underdense amorphous InGaZnO4 of density 4.75 g/cm³, O atom (bonded to 3 Ga; 3.35 Å from the defect) at an O vacancy (charge +2; the missing O was bonded to 1 In, 1 Ga and 1 Zn; nearest metals In at 2.3 Å, Zn at 2.4 Å, Ga at 2.7 Å, Zn at 2.9 Å and Zn at 3.5 Å) by HSE06 on r2SCAN geometries (remark: such values missed their lab check; a learned potential made the glass; includes a lasting rearrangement of the glass) -> ¹⁷O C_Q 2.86 MHz
amorphous In-Ga-Zn oxide (In:Ga:Zn = 1:3:2), O atom (bonded to 2 Ga and 1 Zn; 2.61 Å from the defect) at interstitial H (charge -1; as a hydroxyl; nearest metals Zn at 2.6 Å, In at 2.6 Å, In at 2.7 Å, Ga at 3.0 Å and Ga at 3.1 Å) by LAK on r2SCAN geometries (remark: such values missed their lab check; a learned potential made the glass; metals trap two of the electrons, and in HSE06 such forms are almost never as stable as charge +1) -> ¹⁷O C_Q 4.83 MHz
amorphous form of Ga2O3, O atom (bonded to 3 Ga at 1.88 to 1.91 Å), defect-free, melt-quenched sample 2 by r2SCAN with semicore states (remark: such values missed their lab check; a learned potential made the glass) -> ¹⁷O C_Q 4.93 MHz
a-InGaO (In:Ga = 1:1), O atom (bonded to 4 In; 3.67 Å from the defect) at an O vacancy (charge 0; the missing O was bonded to 4 In; nearest metals In at 1.7 Å, In at 2.1 Å, In at 2.5 Å, In at 2.6 Å and Ga at 3.8 Å) by r2SCAN meta-GGA (remark: such values missed their lab check; a learned potential made the glass; includes a lasting rearrangement of the glass) -> ¹⁷O C_Q 1.92 MHz, asymmetry ηQ of the quadrupole coupling tensor 0.46